{"compound": "(2×2)-O_fcc/Ir(111) at θ_O = 0.25", "system": "Si atom (bonded to 3 H, and to Ir of the surface) of intact adsorbed SiH3, adsorbate coverage of 0.98 per nm²", "method": "r2SCAN on r2SCAN+rVV10 geometries", "remark": "at best metastable, as a reacted form is lower", "Bader charge of Si (ground state) [e]": 2.38, "Bader charge of Si (with the core hole, counting its charge) [e]": 1.25, "adsorbate's gain of Bader electrons with the core hole (which overstates the charge transfer)": 1.06}
{"compound": "monoclinic ZrO2", "space_group": "P21/c", "system": "Si on Zr's site next to Si on Zr's site, charge 0, atom: Si with 6 O at 1.76 to 1.88 Å, part of the defect", "method": "r²SCAN", "Bader charge of Si (ground state) [e]": 3.20}
{"compound": "silicon (100) surface in the 2×1 reconstruction with one fluorine atom bonded to each dimer atom", "system": "surface Si atom (bonded to F and 2 Si, and to C of the adsorbate; 1.4 Å below the adsorbate-free surface's top heavy atom) beside reacted HCOOH (inserted into a surface Si-Si bond), adsorbate coverage of 0.85 per nm²", "method": "r2SCAN on r2SCAN+rVV10 geometries", "remark": "other products may be lower", "Bader charge of Si (ground state) [e]": 1.42, "Bader charge of Si (with the core hole, counting its charge) [e]": 0.43}
{"compound": "α-aluminum oxide", "system": "complex formed by a Ca substitutional on Al and a Si substitutional on Al, charge 0, atom: Si with 6 O at 1.81 to 1.83 Å, part of the defect", "method": "r²SCAN", "Bader charge of Si (ground state) [e]": 3.21}